- Ge3S2Se [P-3m1]: r2SCAN softest optical mode frequency at q = 0 (negative if unstable) -142.2 cm^-1
- Zr2CN [P4/mmm], +3% uniaxial strain along [001]: MACE-MPA-0 (machine-learned potential) (remark: without LO-TO splitting) highest Γ-point phonon frequency 404 cm^-1
- GaAlN2 [P-6m2]: r2SCAN electron effective mass 0.23 mₑ
- MnSnBi [Fmmm]: r2SCAN density of states within about 0.2 eV of the Fermi energy 0.573 states/eV per atom, degree of spin polarisation around E_F -31.47 %, highest spin magnetic moment among all atomic sites 3.696 Bohr magnetons
- B2 ScCu: r2SCAN density of states within about 0.2 eV of the Fermi energy 0.635 states/eV per atom, average band velocity magnitude at E_F 5.420 10⁵ m/s, VRH shear modulus G 43.07 GPa, isotropic Young's modulus in the Voigt–Reuss–Hill (VRH) scheme 112.3 GPa, second-order elastic constant C11 140.5 GPa, second-order elastic constant C12 72.48 GPa
- Pb2TeS [Fmmm]: SevenNet-0 (machine-learned potential) (remark: doubtful: it relaxed to a cell whose proportions differ from the given one's by over 8%) atomic volume 30.5 Å^3/atom
- CdFe2TiO6 [R3]: PBE+U formation enthalpy -2.16 eV per atom
- AgCu2Sb [F-43m], at 6 GPa: PBEsol softest optical mode frequency at q = 0 (negative if unstable) 85.43 cm^-1
- TiSiO4 [Fmmm], at 6 GPa: PBE (remark: doubtful) atomic volume 20.4 Å^3/atom
- Ag2Se [Fm-3m], +2.4% biaxial strain in the (001) plane: PBE (remark: without LO-TO splitting) highest Γ-point phonon frequency 82 cm^-1
- zinc blende AlN: PBE electron effective mass 0.37 mₑ
- Mn3Ni2VO8 [C2/m]: PBE+U atomic volume 11.3 Å^3/atom